First-principles data

| formula | space group | case | functional | result |
|---|---|---|---|---|
| Zn8TeSe7 (100) | F-43m | terminated by half a plane of Zn over 4 Se, from the bulk band edges | hybrid DFT (HSE06) | ionization energy 5.78 eV |
| CuZrF6·4H2O | P21/c | neutral O monovacancy (V_O), site 4e at 0.25 0.62 0.43, O-rich | r2SCAN+rVV10 | ΔEf 3.69 eV |